{"formula": "α-cristobalite SiO2(101) with 4.9 Q3 silanols per nm²", "case": "etch step (*O)2SiF2 + HF(g) + H2O(g) → (*O)SiF3 + *OH + H2O(g) (HF breaking the Si-O back bond, with H2O as the proton's relay; once the site has reacted with 1 HF), 1.63 nm² slab cell", "xc": "r2SCAN+rVV10", "remark": "this method missed its lab check on barriers; the saddle may be that of another motion", "intrinsic activation energy (relative to the adsorbed reactant) [eV]": 0.79, "energy of the transition state relative to the isolated reactants [eV]": -0.53, "reverse activation energy from the adsorbed products [eV]": 0.54, "overall activation barrier including product desorption (maximum energy increase from any state to a subsequent one) [eV]": 0.90}
{"formula": "amorphous Si2N2O (1.7 NH2/nm², 3.4 OH/nm², 3.4 NH/nm²)", "case": "reaction O-H* + MoOCl4 → O-MoCl4(OH)*, in-plane cell area 1.18 nm²", "xc": "rev-vdW-DF2//r2SCAN+rVV10", "remark": "r2SCAN+rVV10 missed its lab check on barriers; a higher saddle may lie on the way; its edge-sharing tetrahedra may be unusually reactive; one patch of a glass that a learned potential made; the slab has a lower form", "Ea from the adsorbed state [eV]": 0.63, "apparent barrier (transition state vs. separated reactants) [eV]": -0.34}
{"formula": "otherwise H-terminated Si(001)-(2×1)", "case": "reaction Br* + H* → HBr(g) (recombinative desorption) at the two atoms of one dimer (Si-Br and Ge-H), in-plane supercell area 2.36 nm²", "xc": "r2SCAN+rVV10", "remark": "this method missed its lab check on barriers; no saddle was found", "activation energy [eV]": 2.77}
{"formula": "otherwise Cl-covered Si(001)-2×1", "case": "reaction PH3(g) → PH2* + H* (dissociative adsorption) at the two atoms of one dimer (bare Si and bare Si), 2.36 nm² cell", "xc": "HSE06-D3(BJ)//r2SCAN+rVV10 with a ωB97M-V cluster correction", "remark": "r2SCAN+rVV10 missed its lab check on barriers", "activation barrier from the adsorbed state [eV]": 1.00, "apparent activation energy (TS relative to the separated reactants) [eV]": -0.49, "activation energy of the reverse reaction [eV]": 2.10}
{"formula": "Ge(100)-(2×1) with one SH and one H on each dimer, all SH on the same side of the dimer row", "case": "etch step (*Ge)2(*GeH)Ge(SH) + HF(g) + HF(g) → (*Ge)2(*GeH)GeF + HF(g) + H2S(g) (HF replacing SH, with a second HF as the proton's relay), at a site where one Ge atom starts bonded to S at 2.26, Ge at 2.45, Ge at 2.46, Ge at 2.50 Å, 1.28 nm² cell", "xc": "rev-vdW-DF2//r2SCAN+rVV10", "remark": "r2SCAN+rVV10 missed its lab check on barriers", "intrinsic activation energy (relative to the adsorbed reactant) [eV]": 0.70, "energy of the transition state relative to the isolated reactants [eV]": -0.12, "reverse activation energy from the adsorbed products [eV]": 0.40, "overall activation barrier including product desorption (maximum energy increase from any state to a subsequent one) [eV]": 0.98}
{"formula": "clean (0001) facet of α-phase Al2O3", "case": "reaction HfCl4 → HfCl3* + Cl* (dissociative adsorption), in-plane supercell area 1.37 nm²", "xc": "RPBE//r2SCAN+rVV10", "remark": "r2SCAN+rVV10 missed its lab check on barriers", "activation barrier from the adsorbed state [eV]": 0.03, "apparent activation energy (TS relative to the separated reactants) [eV]": -2.28, "activation energy of the reverse reaction [eV]": 0.13}
{"formula": "bare W(110)", "case": "reaction SiMe3(OMe) → SiMe3* + OMe* (SiMe3(OMe) = methoxytrimethylsilane), 1.13 nm² cell", "xc": "rev-vdW-DF2//r2SCAN+rVV10", "remark": "r2SCAN+rVV10 missed its lab check on barriers", "Ea from the adsorbed state [eV]": 0.46, "apparent barrier (transition state vs. separated reactants) [eV]": -0.37}
{"formula": "β-Si3N4(0001) with 6.0 NH2 and 6.0 NH per nm²", "case": "etch step (*N)SiF3 + H2O(g) → *NH + SiF3(OH)(g) (H2O breaking the last Si-N back bond; once the site has reacted with 2 HF; the site also has a dative bond), 1.50 nm² cell", "xc": "RPBE//r2SCAN+rVV10", "remark": "r2SCAN+rVV10 missed its lab check on barriers; the reference surface relaxed to a lower form", "intrinsic activation energy (relative to the adsorbed reactant) [eV]": 1.08, "energy of the transition state relative to the isolated reactants [eV]": 1.02, "reverse activation energy from the adsorbed products [eV]": 1.79}
{"formula": "bare Co(0001)", "case": "reaction Zr(NMe2)4 → Zr(NMe2)3* + NMe2* (Zr(NMe2)4 = tetrakis(dimethylamido)zirconium), 0.84 nm² cell", "xc": "optB88-vdW//r2SCAN+rVV10", "remark": "r2SCAN+rVV10 missed its lab check on barriers; crowded by its periodic images", "Ea from the adsorbed state [eV]": 0.53, "apparent barrier (transition state vs. separated reactants) [eV]": -2.05}
{"formula": "amorphous As2Se3", "case": "reaction As-As + H2O → As-OH + H-As of one molecule with one As-As bond, at one 2.52 Å bond picked for a low transition state, with the attacked As bonded to 2 Se and 1 As, and the leaving As to 2 Se and 1 As at angles of 86° and 96° to the bond", "xc": "r2SCAN+rVV10", "remark": "barely checked against measurements; a learned potential made the glass; other bonds change too; probably about 0.2 eV too low, to judge by coupled cluster on molecules; the highest of 2 saddles", "reaction barrier measured from the molecule's most stable state beside the bond [eV]": 0.72}
{"formula": "a-TiO2 surface terminated by OH (4.1 nm⁻²), with Ru(dmbd)(CO)2 chemisorbed through loss of CO from Ru(dmbd)(CO)3", "case": "reaction Ru(dmbd)(CO)2* + H2 → Ru(dmbd)(CO)2(H2) (which leaves the surface), in-plane cell area 1.46 nm²", "xc": "rev-vdW-DF2//r2SCAN+rVV10", "remark": "not checked against measurements; one patch of a glass that a learned potential made", "Ea from the adsorbed state [eV]": 0.62, "apparent barrier (transition state vs. separated reactants) [eV]": 0.43, "reaction energy to the adsorbed products, relative to the separated reactants [eV]": -0.11, "net reaction energy with reactants and products at infinite separation [eV]": 0.48, "byproduct desorption energy, E_des [eV]": 0.59}
{"formula": "pristine Mo(110)", "case": "reaction Al(iBu)3 → Al(iBu)2* + iBu* (Al(iBu)3 = triisobutylaluminium), in-plane cell area 1.54 nm²", "xc": "rev-vdW-DF2//r2SCAN+rVV10", "remark": "r2SCAN+rVV10 missed its lab check on barriers", "Ea from the adsorbed state [eV]": 0.05, "apparent barrier (transition state vs. separated reactants) [eV]": -2.54}
{"formula": "amorphous HfO2 with 6.7 OH groups per square nanometer", "case": "reaction O-H* + MoO2Cl2 → O-MoO2Cl* + HCl (first ligand exchange), in-plane supercell area 1.19 nm²", "xc": "HSE06-D3(BJ)//r2SCAN+rVV10", "remark": "r2SCAN+rVV10 missed its lab check on barriers; one patch of a glass that a learned potential made; the saddle may be that of another motion", "activation barrier from the adsorbed state [eV]": 0.82, "apparent activation energy (TS relative to the separated reactants) [eV]": -1.06}